gas-phase reaction Ru(Me-amd)3 + H2O → Ru(OH)(Me-amd)2 + HMe-amd, Me-amd: N,N'-dimethylacetamidinato
functional: transition-state theory on ωB97M-V//PBE0-D3(BJ)
remark: not checked against measurements; the saddle lies below the separated products; the barrier from the reactants' complex may be much higher
log10 of the reaction frequency per molecule (s⁻¹) in 100 Pa of co-reactant at 200 °C: -0.6
log10 of the reaction frequency per molecule (s⁻¹) in 100 Pa of co-reactant at 300 °C: 0.8
log10 of the reaction frequency per molecule (s⁻¹) in 100 Pa of co-reactant at 400 °C: 1.2

wurtzite zinc(II) oxide in #186, Cu_Zn–Ga_Zn pair, charge +1, spin 1/2, about C1 symmetry, nucleus: Ga with 4 O at 1.84 to 1.87 Å, part of the defect, 3.37 Å from the atom with the most spin
functional: PBEsol on HSE06 geometries
remark: rough, as it's sensitive to the k-mesh; the isotropic part lacks core polarization
Fermi contact term for ⁶⁹Ga: -5.60 MHz
⁶⁹Ga anisotropic hyperfine parameter b (A∥ = a + 2b): 0.36 MHz

clean Pt(111), surface Pt atom (bonded to 9 Pt, and to C of the adsorbate; 0.1 Å above the adsorbate-free surface's top heavy atom; one of 2 alike) beside the adsorbed product of the step CoCp(CO)2 → Co(C5H5)(CO)* + CO*, adsorbed at a surface density of 0.94 × 10¹⁴ per cm²
functional: r2SCAN ΔSCF on r2SCAN+rVV10 geometries
remark: its lab check passed, but had no case like this; not fully relaxed in its magnetic state; the product may have lower forms
Pt 4f7/2 core-level binding energy relative to EF (calibrated against one experimental peak): 71.56 eV
Pt 4f7/2 CLS relative to the substrate component: 0.50 eV
Pt 4f7/2 core-level shift excluding final-state screening, relative to the same line of the substrate: 0.06 eV
relaxation contribution to the Pt 4f7/2 chemical shift with respect to the substrate peak: 0.44 eV

aluminium (Al) in #225, Ta randomly substituted for Al, c = 12.0/100 per lattice site, no phonons, direction-averaged
functional: PBEsol + Kubo-Greenwood
residual electrical resistivity: 72.7 μΩ·cm
residual resistivity per unit defect concentration: 6.0 μΩ cm per % of sites

single oxygen vacancy near the interface between (100)-oriented orthorhombic HfO2 and the amorphous SiO2 beneath it, d = 3.0 Å from interface 1 into a-SiO2, local coordination 2 × Si
functional: TASK
remark: one site in one model; a metastable level in HSE06; the same calculation in HSE06 missed its lab check
trap level Et(+2/+1) referenced to EV of orthorhombic HfO2: 1.77 eV
trap level Et(+1/0) referenced to EV of orthorhombic HfO2: 1.85 eV

single F-for-O substitution in an amorphous oxide with cation composition In:Ga:Zn = 1:1:2, on an O site originally bonded to In (2.04 Å), Zn (2.07 Å), Zn (2.10 Å), In (2.17 Å), EF at the CBM, referenced to ½F2 and ½O2
functional: HSE06 (relaxed in HSE06)
remark: a learned potential made the glass; not checked against measurements; one site in one model
E_form, charge state +1: -1.18 eV

surface reaction Cu(hfac)(cod)* -> Cu(cyclo[CH2CH2CHCHCH2CHCHCH])(hfac)* + H* over the Al-terminated (001) surface of θ-phase CuAl2 precovered with 3.8 C2H5 per nm², 1.83 nm² cell, cod: 1,5-cyclooctadiene, hfac: hexafluoroacetylacetonate
functional: RPBE//rev-vdW-DF2
remark: the layer rearranges into a higher form than its reference, and a lower one may exist; an adsorbed state may be short-lived; it may split as it lands; the surface itself rearranges; the reactant is unbound in this method, so this means little
transition-state energy relative to the adsorbed reactant: 1.43 eV

hydroxylated monoclinic ZrO2 (-111) facet with 4.5 μ-OH groups per nm², surface O atom (bonded to H, and to C of the adsorbate; 1.3 Å above the adsorbate-free surface's top heavy atom) beside reacted CF2 (split into CHFO (with OH from the slab, on Zr) and F (on Zr)), adsorbed at a surface density of 0.75 × 10¹⁴ per cm²
functional: HSE06 ΔSCF on r2SCAN+rVV10 geometries
remark: its lab check passed, but had no case like this; other products may be lower; less sure, as electrons probably drifted into a level that the hole pulls down
O 1s core-level binding energy (CLBE, from the surface's pre-adsorption vacuum level, aligned to one measured peak): 540.85 eV
O 1s CLS relative to the substrate component: 6.21 eV

adsorbed Zn monomer on the clean (0001) surface of beta-Si3N4
functional: rev-vdW-DF2
remark: the same calculation in r2SCAN+rVV10 missed its lab check on metal adatoms; the adatom is metastable, as it's lower once it enters or rearranges the surface; it lies within the top layers, so is no ordinary adatom; the surface is metastable, as it has a lower form
E_ads (vs. isolated atom, negative = bound): -1.400 eV

AlN in P63mc, cleavage through a sheet of interstitial Ni in the (10-10) plane, wurtzite structure, 1.62 Ni per nm² or 1 per 4 primitive cells of the plane, neutral cell, cut between atomic planes 1.79 Å apart, with Al and N outermost on both sides
functional: HSE06 on r2SCAN geometries
remark: not checked against measurements; may depend on the slab's thickness
E_seg per Ni atom (bulk → relaxed cleavage surface, negative values weaken cohesion): -3.37 eV
relaxed (W_sep − W_sep,pure)/W_sep,pure: -18.7 %
relaxed W_sep (total for the two surfaces): 3.80 J m⁻²

a-Al2O3/(-201) β-Ga2O3 heterostructure, O atom (bonded to 3 Al at 1.71 to 1.95 Å; 2.1 Å from the defect's centre; 0.9 Å into the amorphous Al2O3 from the interface) at an O vacancy (charge +2; 1.9 Å into the amorphous Al2O3 from the interface) in a stack
functional: r2SCAN ΔSCF on HSE06 geometries
remark: atoms' shifts narrowly missed their lab check; one small model of the interface; the glass has partly ordered; includes this model's interface dipole
O 1s binding-energy shift (ΔEB) with respect to the average line in the β-Ga2O3 without the defect: 0.86 eV

HCOOH adsorbed on aminated monoclinic HfO2(001), with 3.8 bridging NH2 and 3.8 bridging OH per nm², coverage 0.95 per nm², intact
functional: r2SCAN+rVV10
remark: the surface is metastable, as it has a lower form; at best metastable, as a reacted form is lower in r2SCAN+rVV10
adsorbate charge state from Bader charge analysis (net charge, electron gain negative): -0.03 e
adsorbate-induced shift of the vacuum level: -0.31 eV

rutile SnO2 in P42/mnm, Ga on Sn's site next to Ta on Sn's site, in its lowest form at each charge
functional: r²SCAN
remark: not checked against measurements
defect relaxation volume for q = 0: -6.9 Å^3
formation energy sensitivity to equibiaxial tensile strain in the (001) plane for the defect with charge 0, ∂E_form/∂ε: 74 meV/%
strain derivative of the defect formation energy under uniaxial tension along [100], charge state 0: 15 meV/%

hydroxylated α-Al2O3(0001), with 15.3 bridging OH per nm², band of the O-H stretch of weakly hydrogen-bonded OH bonded to two Al and Hf (2 modes per cell) at the reacting site before the step O-H* + (O)2HfCl2* → (O)3HfCl* + HCl (earlier: HfCl4 binds at O-H and loses Cl as HCl, then the grafted group loses Cl as HCl to another O-H), 1.4 nm² cell
functional: r2SCAN+rVV10
remark: not checked against measurements
IR intensity per cell with the field normal to the surface: 45 km/mol

a-InGaZnO4 (cooling rate 3 K/ps), O atom (bonded to 3 In and 1 Zn; 3.86 Å from the defect) at interstitial H (charge +1; as a hydroxyl; nearest metals Ga at 2.4 Å, Zn at 2.5 Å, In at 2.6 Å, In at 3.1 Å and Zn at 3.1 Å)
functional: r²SCAN
remark: such values missed their lab check; a learned potential made the glass
¹⁷O C_Q: 1.64 MHz
EFG asymmetry parameter η: 0.77

amorphous indium gallium oxide with an atomic In:Ga ratio of 2:1, In atom (bonded to 5 O; to 6 O without the defect; 2.52 Å from the defect) at an O vacancy holding two H (charge +2; as one H on metal and a hydroxyl; the missing O was bonded to 4 In; nearest metals In at 2.1 Å, In at 2.2 Å, In at 2.5 Å, In at 2.6 Å and Ga at 3.6 Å)
functional: r²SCAN
remark: such values missed their lab check, which had only other elements; a learned potential made the glass
¹¹⁵In nuclear quadrupole coupling constant (C_Q): 352 MHz
EFG asymmetry parameter η: 0.51

the reactant complex of the gas-phase insertion ScBr3 + SiF2 → Sc(SiBrF2)Br2, singlet
functional: ωB97X-D3(BJ)
molar entropy at 298 K and 1 bar referenced to the isolated reactants: -153.1 J/(mol K)
Sc···F separation in the additional bonding contact between the reactants: 2.05 Å
Mayer bond order of the extra scandium–fluorine bond connecting the two reactant fragments: 0.36
q_Hirshfeld (first reactant fragment): -0.01 e

cubic scandium(III) oxide, Ir_Sc, 8a site, CN = 6 (O), d_avg = 2.12 Å
functional: r²SCAN
d_min(Ir–O), q = -4: 2.04 Å
Ir dopant offset from the lattice site at q = -4: 1.26 Å

Sn(CH2)(CH3)3 + HBr abstraction channel of the gas-phase Br + Sn(CH3)4 reaction
functional: CCSD(T)//ωB97X-D3(BJ)
298 K reaction enthalpy: 62.2 kJ mol⁻¹

adsorbed AlH(CH3) on NiAl(110) (mixed Al/Ni termination, 22.4 Ni/nm² preadsorbed), in-plane cell area 0.94 nm²
functional: r2SCAN+rVV10//rev-vdW-DF2
remark: the same calculation in rev-vdW-DF2 missed its lab check on clean surfaces; may include the slab's own magnetism; an adsorbed state may be short-lived
reaction energy for formation from Al(s) and CH4(g): -1.40 eV
E_ads − E_ads(clean surface), positive if weaker: -0.73 eV

Mg cluster with 6 atoms on Rh(111), most stable configuration found, no reaction with the surface
functional: RPBE
remark: the same calculation in r2SCAN+rVV10 missed its lab check; a larger cell may hold a lower, longer shape; the program warned about an electronic state
binding energy per atom relative to isolated adatoms (positive = bound): 0.00 eV
energy to remove one atom from the cluster as an isolated adatom: 0.00 eV
ΔE per atom relative to bulk metal: -0.74 eV
average energy per atom needed to remove all atoms of the cluster from the surface to vacuum as free atoms: 2.07 eV
ΔE of fission into supported clusters of size 4 and 2: 0.03 eV
ΔE of fission into supported clusters of size 3 and 3: -0.10 eV

cubic Y2O3 in Ia-3, Zr on Y's site, charge -1, on the Y site with 6 O at 2.25 to 2.33 Å
functional: r²SCAN
remark: such values missed their lab check
O 1s binding energy shift relative to defect-free bulk in the initial-state approximation (single atom 4.3 Å from the defect centre): -0.42 eV
O 1s binding energy shift relative to defect-free bulk in the initial-state approximation (single atom 5.4 Å from the defect centre): -0.38 eV

clean Re(0001), ordered monolayer of the amine C8H19N (R-NH2 → RNH2*, R = octyl), coverage 3.81 molecules nm⁻², 1 per surface cell
functional: rev-vdW-DF2
N_gauche in the tails: 0 per cell
⟨N_bonds⟩ (molecule–surface): 1 per molecule
bond distance between the adsorbate N and the surface Re: 2.31 Å

4H-SiC in P63mc, Al on C's site, 4H polytype, hexagonal (h) C site, charge +4, 1 unpaired electron, Al relaxed off the site, like an interstitial beside a vacancy, no free-carrier scattering, 1e20 defects/cm³, averaged over directions
functional: PBEsol (partly with r2SCAN force constants) + T-matrix and Boltzmann transport
remark: the same calculation in r2SCAN missed its lab check on dopants that give free carriers; the defect's scattering is probably a little low; leaves out scattering by the defect's spin or reorientation; rough, as its electronic state depends on the k-points; sensitive to a small gap between the defect's levels
κph at 300 K for a 20 nm phonon-boundary scattering length: 19.9 W/mK
κph at 300 K for a 100 nm phonon-boundary scattering length: 35.5 W/mK
κph at 300 K for a 1000 nm phonon-boundary scattering length: 54.5 W/mK

C on Si's site near the interface of nitrided SiO2 on the polar faces of 4H-SiC, 6.4 Å into the 4H-SiC from interface 2, the C face, (000-1), of 4H-SiC against nitrided SiO2, at a site bonded to 4 C
functional: HSE06
remark: one site in one model; shallow levels aren't counted
charge state of lowest formation energy for EF from Ev to Ec of 4H-SiC: 0.00 e

Me-amd* on Al-terminated Ni2Al3(10-11), 1.93 nm² cell, Me-amd: N,N'-dimethylacetamidinate
functional: rev-vdW-DF2
surface work function at 3.6 adsorbates/nm²: 1.76 eV
average QTAIM (Bader) charge per adsorbate at 3.6 nm⁻²: -1.01 e

elementary reaction CH3NH2* → CH3* + NH2* on the Sc–Si termination of ScSi(010) (indices for a cell with c < a < b)
functional: r2SCAN+rVV10//rev-vdW-DF2
remark: the same calculation in rev-vdW-DF2 missed its lab check
transition-state energy relative to the adsorbed reactant: 1.37 eV
transition-state energy referenced to the vapor-phase reactant: 0.14 eV

O-centered Al₂O dangling bond near the monolayer WSe2–amorphous Al2O3 interface after H addition, at a depth of 1.3 Å in amorphous Al2O3 from interface 1
functional: HISS
remark: one site in one model; the defect moves or rebonds away from this site; a lower structure may be missing; not checked against measurements
energy of the passivation reaction with H2 molecules as the atom reservoir, Fermi level at the mid-gap of monolayer WSe2, exothermic < 0: -0.63 eV

diffusion of the Al self-interstitial along the coincidence interface of RuAl(110) with Ti-terminated TiN(111), 13:21 supercell match, relative rotation 11.3°, with the strain (1.7% and -1.2%) applied to TiN
functional: r²SCAN
remark: this method missed its lab check; an idealized interface; the defect's lowest form includes an antisite, and might come apart; may depend on the cell's width; a path might leave an antisite behind
migration barrier in the easiest direction minus the bulk's, plus the segregation energy: -0.75 eV

MgZn7Se8 in F-43m, Rh on Zn's site, an ordered alloy, on the 4b site with 4 Se neighbours at a mean 2.47 Å
functional: r²SCAN
d_min(Rh–Se), q = +2: 2.42 Å
Rh dopant offset from the lattice site at q = +2: 0.00 Å
d_min(Rh–Se), q = +1: 2.44 Å
Rh dopant offset from the lattice site at q = +1: 0.05 Å
d_min(Rh–Se), q = 0: 2.53 Å
Rh dopant offset from the lattice site at q = 0: 0.02 Å

indium(III) phosphide (InP) in #216, ordered alloy formed by replacing 1 out of every 8 In atoms with Mg, neutral In7MgP8 supercell, space group F-43m, uniaxial tension along [111], all other stress components relaxed
functional: RPBE
remark: not checked against measurements; earlier instabilities weren't tested
tensile σ_ideal (first true-stress peak): 9.18 GPa
critical engineering strain εc at peak tensile stress: 15 %
solute-induced relative change in the host's ideal strength in tension: -1.2 %

hafnium mononitride (HfN) in #225, (111) cleavage, split across an interplanar gap of 1.31 Å, exposing nitrogen on one face and hafnium on the opposite face
functional: r²SCAN
remark: r2SCAN probably overstates the clean faces' magnetism
decohesion stress at 1.05 Å opening without atomic relaxation: 50.9 GPa
decohesion stress at 1.4 Å opening without atomic relaxation: 38.3 GPa
decohesion stress at 1.9 Å opening without atomic relaxation: 21.4 GPa
decohesion stress at 2.6 Å opening without atomic relaxation: 7.38 GPa
decohesion stress at 3.6 Å opening without atomic relaxation: 2.10 GPa